Crystal; Symmetry; lab value; Theory; Result
ZnNiPdO4 (zinc nickel palladium oxide); Imma, No. 74; -; HSE; computed lowest direct bandgap 1.25 eV
In2Se3 (indium selenide); C2/m, No. 12; In2Se3 (phase not stated): smallest direct gap = 1.42 eV (direct), band gap = 1.3 eV (indirect, bulk); HSE; "computed lowest direct bandgap 1.10 eV; bandgap calculated with spin–orbit coupling (SOC) 0.98 eV"
Sr3Mn2NbO9 (strontium manganese niobium oxide); P-3m1, No. 164; -; HSE; computed lowest direct bandgap 1.67 eV
Na2BiCuF8 (sodium bismuth copper fluoride); P-1, No. 2; -; HSE; "computed lowest direct bandgap 1.51 eV; bandgap calculated with spin–orbit coupling (SOC) 1.29 eV; computed spin-orbit-corrected direct band-gap energy 1.47 eV"
K2Pb(SeO3)2; R-3m, No. 166; -; HSE; "computed lowest direct bandgap 4.82 eV; bandgap calculated with spin–orbit coupling (SOC) 4.03 eV; computed spin-orbit-corrected direct band-gap energy 4.43 eV"
RbSH; P21/m, No. 11; -; HSE; "computed lowest direct bandgap 4.32 eV; bandgap calculated with spin–orbit coupling (SOC) 4.30 eV"
Na3Cr3SiS8; R-3m; -; HSE; computed lowest direct bandgap 2.22 eV
La2CoF8 (lanthanum cobalt fluoride); C2/m, No. 12; -; HSE; computed lowest direct bandgap 5.08 eV
Li2InCrO4 (lithium indium chromium oxide); I-4m2, No. 119; -; HSE; computed lowest direct bandgap 4.32 eV
AgIn(HPO4)2; P21/c; -; HSE; "computed lowest direct bandgap 4.48 eV; bandgap calculated with spin–orbit coupling (SOC) 4.39 eV"
Cs2PdNp3O12; R-3m; -; HSE; computed lowest direct bandgap 2.65 eV
C13H7ClF3NO2S; P-1, No. 2; -; HSE; "computed lowest direct bandgap 3.02 eV; bandgap calculated with spin–orbit coupling (SOC) 2.95 eV"
K2Ac2Zr3O10 (potassium actinium zirconium oxide); I4/mmm, No. 139; -; HSE; "computed lowest direct bandgap 5.01 eV; bandgap calculated with spin–orbit coupling (SOC) 4.94 eV; computed spin-orbit-corrected direct band-gap energy 4.98 eV"
Sr2Cr2O7 (strontium chromium oxide); C2/m, No. 12; -; r²SCAN+U; computed lowest direct bandgap 0.51 eV
TlAg2IF2; P21/m, No. 11; -; r²SCAN; "computed lowest direct bandgap 1.80 eV; bandgap calculated with spin–orbit coupling (SOC) 1.08 eV"
ordered Cs0.5Li0.5ZnH3; C2/c, No. 15; -; r²SCAN; computed lowest direct bandgap 4.12 eV
C14H15ClO2; P21, No. 4; -; HSE; "computed lowest direct bandgap 4.91 eV; bandgap calculated with spin–orbit coupling (SOC) 4.91 eV"
MnWO3F2; Cmcm, No. 63; -; r²SCAN+U; "computed lowest direct bandgap 2.81 eV; bandgap calculated with spin–orbit coupling (SOC) 2.78 eV"
Rb2Pu2ZrSe6 (rubidium plutonium zirconium selenide); C2/m, No. 12; -; r²SCAN+rVV10; "computed lowest direct bandgap 0.55 eV; bandgap calculated with spin–orbit coupling (SOC) 0.45 eV"
MgNiSnO4 (magnesium nickel tin oxide); Imma, No. 74; -; HSE; "computed lowest direct bandgap 3.16 eV; bandgap calculated with spin–orbit coupling (SOC) 3.16 eV"
SrMgV(PO4)2; P-1; -; HSE; computed lowest direct bandgap 3.78 eV
Ta2Mo2O11 (tantalum molybdenum oxide); R-3m, No. 166; -; HSE; "computed lowest direct bandgap 4.06 eV; bandgap calculated with spin–orbit coupling (SOC) 3.94 eV; computed spin-orbit-corrected direct band-gap energy 3.94 eV"
MnWO3Cl2; Cmcm, No. 63; -; r²SCAN+U; "computed lowest direct bandgap 2.67 eV; bandgap calculated with spin–orbit coupling (SOC) 2.65 eV"
Cs2Cd2Te2Se; C2/m; -; HSE; "computed lowest direct bandgap 2.27 eV; bandgap calculated with spin–orbit coupling (SOC) 2.10 eV; computed spin-orbit-corrected direct band-gap energy 2.10 eV"
C10H10N2O3; P-1, No. 2; -; HSE; "computed lowest direct bandgap 3.21 eV; bandgap calculated with spin–orbit coupling (SOC) 3.05 eV"
C11H13N5O5; P1, No. 1; -; HSE; "computed lowest direct bandgap 4.05 eV; bandgap calculated with spin–orbit coupling (SOC) 4.05 eV"
Cs2Se (cesium selenide); Fdd2, No. 43; -; HSE; "computed lowest direct bandgap 3.06 eV; bandgap calculated with spin–orbit coupling (SOC) 2.73 eV"
Li2ZrI6 (lithium zirconium iodide); R-3, No. 148; -; r²SCAN+rVV10; "computed lowest direct bandgap 2.06 eV; bandgap calculated with spin–orbit coupling (SOC) 1.66 eV"
doubly ordered perovskite NaYNiWO6; -; -; HSE; "computed lowest direct bandgap 4.41 eV; bandgap calculated with spin–orbit coupling (SOC) 4.26 eV"
NH4ScAs2O7; P21/c, No. 14; -; HSE; "computed lowest direct bandgap 5.96 eV; bandgap calculated with spin–orbit coupling (SOC) 5.90 eV"
Ca4Mn3AlO10 (calcium manganese aluminum oxide); Pm, No. 6; -; HSE; computed lowest direct bandgap 2.04 eV
FeIrO4 (iron iridium oxide); I41md, No. 109; -; HSE; computed lowest direct bandgap 1.35 eV